Simulation summary

| formula | symmetry | case | theory | result |
|---|---|---|---|---|
| dicobalt phosphide(101) | Pnma | terminated by CoP over Co | DFT (r2SCAN) | moment within spheres of topmost atoms (Co) 1.44 μB |
| MnInGaF6(2-1-14) | P312 | terminated by 2 F (out of MnInGaF4) over F, MnInGaF2 (out of MnInGaF4) and F | r2SCAN+U | moment within spheres of topmost atoms (Mn) 4.17 μB |
| nickel(II) selenate(112) | Cmcm | terminated by O over O | r2SCAN+U | moment within spheres of topmost atoms (Ni) 1.68 μB |
| FeRh4Si2(01-12) | R-3m | terminated by a half-occupied layer of Fe over 2 Rh | DFT (r2SCAN) | moment within spheres of topmost atoms (Fe) 3.34 μB; moment within spheres of topmost atoms (Rh) 0.35 μB |
| Th2S3-type dititanium trioxide(100) | Pnma | terminated by O over Ti | r2SCAN+U | moment within spheres of topmost atoms (Ti) 0.02 μB |
| V10Mn(010) | C2/m | terminated by V10Mn over V10Mn | DFT (r2SCAN) | moment within spheres of topmost atoms (Mn) 3.18 μB |
| dicalcium manganate(100) | I4/mmm | terminated by Ca2MnO4 over Ca2MnO4 | r2SCAN+U | moment within spheres of topmost atoms (Mn) 2.42 μB |
| orthorhombic perovskite calcium manganese oxide(100) | - | terminated by 2 O over Ca | r2SCAN+U | moment within spheres of topmost atoms (Mn) 2.33 μB |
| B2 TiCo | Pm-3m | (100) surface, ending in half a plane of Co over Ti | DFT (r2SCAN) | moment within spheres of topmost atoms (Co) 1.24 μB |
| CsNiCl3 | P63/mmc | (21-30) surface, ending in Cl over Cl, Cs and Cl | r2SCAN+U+rVV10 | moment within spheres of topmost atoms (Ni) 1.67 μB |
| BaFeF4(110) | Cmc2_1 | terminated by F over Ba | r2SCAN+U | moment within spheres of topmost atoms (Fe) 3.37 μB |
| wilhelmkleinite (ZnFe2(AsO4)2(OH)2) | - | (001) facet, terminated by O over a half-occupied layer of Fe2O2 and AsO | r2SCAN+U | moment within spheres of topmost atoms (Fe) 3.79 μB |
| GdO2(001) | C2/m | terminated by O over Gd | DFT (r2SCAN) | moment within spheres of topmost atoms (Gd) 6.86 μB |
| β-VO(SO4) | Pnma | (011) surface, ending in half a plane of O over S, half a plane of O and 2 O | r2SCAN+U | moment within spheres of topmost atoms (V) 0.73 μB |
| InCr2Se4(111) | Fd-3m | terminated by a half-occupied layer of Cr over In | DFT (r2SCAN) | moment within spheres of topmost atoms (Cr) 3.50 μB |
| rhombohedral chromium sesquiselenide(11-26) | - | terminated by 3 Se over Cr | DFT (r2SCAN) | moment within spheres of topmost atoms (Cr) 2.89 μB |
| 6H-perovskite Ba3MgRu2O9(0001) | - | terminated by a half-occupied layer of Mg over 3 O | DFT (r2SCAN) | moment within spheres of topmost atoms (Ru) 1.32 μB |
| MnCoAl12 | Amm2 | (010) surface, ending in 4 Al over MnCoAl4 | DFT (r2SCAN) | moment within spheres of topmost atoms (Mn) 2.25 μB |
| Ru2O5(100) | C2/c | terminated by O over Ru | DFT (r2SCAN) | moment within spheres of topmost atoms (Ru) 0.81 μB |
| Fe2CoGe | F-43m | (110) surface, ending in Fe2CoGe over Fe2CoGe | DFT (r2SCAN) | moment within spheres of topmost atoms (Fe) 2.90 μB; moment within spheres of topmost atoms (Co) 1.59 μB |
| NiPd3(102) | P4/mmm | terminated by Pd over NiPd | DFT (r2SCAN) | moment within spheres of topmost atoms (Pd) 0.28 μB; moment within spheres of topmost atoms (Ni) 1.21 μB |
| BaNi2(PO4)2 | R-3 | (0001) surface, ending in half a plane of Ba over O | r2SCAN+U | moment within spheres of topmost atoms (Ni) 1.71 μB |
| BaMn2Ge2 | I4/mmm | (101) surface, ending in half a plane of Ba over Mn | DFT (r2SCAN) | moment within spheres of topmost atoms (Mn) 4.02 μB |
| manganese aluminum germanide(013) | Pnma | terminated by MnAlGe over MnAlGe | DFT (r2SCAN) | moment within spheres of topmost atoms (Mn) 3.60 μB |